formula & symmetry & case & functional & remark & result \\
\hline
hcp Ru & P63/mmc & Ta on Ru's site next to a vacancy of Ru, in the lowest form on its migration path & RPBE & a rival form or path lies close; the same calculation in PBEsol missed its lab check & lowest principal value of the force dipole tensor (positive when it dilates the crystal) -2.1 eV; P_2, elastic dipole tensor eigenvalue with P_1 ≤ P_2 ≤ P_3 (positive for expansion) -0.7 eV; highest principal component of the elastic dipole tensor, P_max (positive for expansion of the host) 2.9 eV \\
GaN & - & Zn interstitial defect (Zn_i), at the lowest point of the migration energy curve & r²SCAN & a rival form or path lies close; not checked against measurements & lowest diagonal component of the elastic dipole tensor in its principal axes, for charge state +2 and a Fermi level at the valence band edge (positive if it swells the crystal) 11.6 eV; elastic dipole P_mid (intermediate eigenvalue, positive for outward expansion of the crystal), charge +2, E_F = VBM 18.4 eV; maximum eigenvalue of the elastic dipole tensor P_ij for q = +2 and E_F = E_VBM (positive = expansive) 18.4 eV \\
C & Fd-3m & interstitial Fe, in the lowest form on its migration path & HSE & the same calculation in r2SCAN missed its lab check & lowest diagonal component of the elastic dipole tensor in its principal axes, for charge state +1 and a Fermi level at the valence band edge (positive if it swells the crystal) 22.8 eV; elastic dipole P_mid (intermediate eigenvalue, positive for outward expansion of the crystal), charge +1, E_F = VBM 36.7 eV; maximum eigenvalue of the elastic dipole tensor P_ij for q = +1 and E_F = E_VBM (positive = expansive) 68.8 eV \\
4H-SiC & P63mc, No. 186 & Ca dopant on a Si site (Ca_Si), energetically preferred configuration in each charge state & DD-r²SCAN & not checked against measurements & lowest diagonal component of the elastic dipole tensor in its principal axes, for charge state -1 and a Fermi level at the valence band edge (positive if it swells the crystal) 18.7 eV; elastic dipole P_mid (intermediate eigenvalue, positive for outward expansion of the crystal), charge -1, E_F = VBM 21.3 eV; maximum eigenvalue of the elastic dipole tensor P_ij for q = -1 and E_F = E_VBM (positive = expansive) 21.8 eV \\
zinc-blende Si0.5Ge0.5 & F-43m, No. 216 & Si monovacancy (V_Si), ordered phase of the alloy, minimum-energy defect configuration at each q & HSE & the spin is unsure; not checked against measurements & lowest diagonal component of the elastic dipole tensor in its principal axes, for charge state -1 and a Fermi level at the valence band edge (positive if it swells the crystal) -7.1 eV; elastic dipole P_mid (intermediate eigenvalue, positive for outward expansion of the crystal), charge -1, E_F = VBM -7.1 eV; maximum eigenvalue of the elastic dipole tensor P_ij for q = -1 and E_F = E_VBM (positive = expansive) -5.0 eV \\
alpha-quartz SiO2 & P3221, No. 154 & N–P defect pair (N_O–P_Si), energetically preferred configuration in each charge state & DD-r²SCAN & not checked against measurements & lowest eigenvalue of the elastic dipole tensor in charge state 0 (positive for lattice expansion) -3.0 eV; middle principal value of the elastic dipole tensor P_ij at q = 0 (positive = expands the crystal) -1.0 eV; largest principal value of the elastic dipole tensor in charge state 0 (positive for lattice expansion) 0.7 eV \\
baddeleyite-type HfO2 & - & F interstitial defect (F_i), energetically preferred configuration in each charge state & HSE & not checked against measurements & lowest diagonal component of the elastic dipole tensor in its principal axes, for charge state -1 and a Fermi level at the valence band edge (positive if it swells the crystal) 1.7 eV; elastic dipole P_mid (intermediate eigenvalue, positive for outward expansion of the crystal), charge -1, E_F = VBM 3.5 eV; maximum eigenvalue of the elastic dipole tensor P_ij for q = -1 and E_F = E_VBM (positive = expansive) 6.2 eV \\
BN & F-43m, No. 216 & Si–vacancy defect pair (Si_B–V_B), at the lowest point of the migration energy curve & r²SCAN & not checked against measurements & lowest diagonal component of the elastic dipole tensor in its principal axes, for charge state -2 and a Fermi level at the valence band edge (positive if it swells the crystal) 16.8 eV; elastic dipole P_mid (intermediate eigenvalue, positive for outward expansion of the crystal), charge -2, E_F = VBM 23.6 eV; maximum eigenvalue of the elastic dipole tensor P_ij for q = -2 and E_F = E_VBM (positive = expansive) 26.7 eV \\